[DFT-r2SCAN] BeZr2Si (P21/m, monoclinic), (012) surface: vacuum work function = 4.11 eV
[r2SCAN+rVV10] CoZr2P (P21/m, monoclinic), (111) surface: vacuum work function = 4.05 eV
[r2SCAN+rVV10] γ-trititanium pentoxide (C2/c, monoclinic), (310) surface: vacuum work function = 3.70 eV
[DFT-r2SCAN] Ag6Pd (R-3m, rhombohedral), (10-11) surface: vacuum work function = 4.20 eV
[DFT-r2SCAN] CdZr3O (Cmcm, orthorhombic), (130) surface: vacuum work function = 3.70 eV
[DFT-r2SCAN] Pt2MnTa (I4/mmm, tetragonal), (213) surface: vacuum work function = 4.57 eV
[DFT-r2SCAN] Ti3HfN (C2/m, monoclinic), (11-1) surface: vacuum work function = 4.22 eV
[DFT-PBEsol] WCo (P63/mmc), (0001) surface, no spin: vacuum work function = 4.73 eV
[DFT-r2SCAN] In2Zr5C3 (R-3m, rhombohedral), (01-12) surface: vacuum work function = 3.61 eV
[DFT-r2SCAN] BaSnP (P4/nmm), (110) surface: vacuum work function = 3.35 eV
[DFT-r2SCAN] Hf6C5 (C2/m, monoclinic), (10-1) surface: vacuum work function = 3.48 eV
[DFT-r2SCAN] In5Pd2Sr (Immm, orthorhombic), (100) surface: vacuum work function = 3.96 eV
[DFT-r2SCAN] Heusler SnPd2Y, (110) surface: vacuum work function = 3.45 eV
[DFT-r2SCAN] SnNi2LaSb (P4/nmm, tetragonal), (103) surface, spin-unpolarized: vacuum work function = 4.01 eV
[DFT-r2SCAN] Ta4GeB (P4/nbm, tetragonal), (211) surface: vacuum work function = 4.46 eV
[DFT-r2SCAN] Nb3Sr2Li2O10 (I4/mmm, tetragonal), (001) surface: vacuum work function = 2.52 eV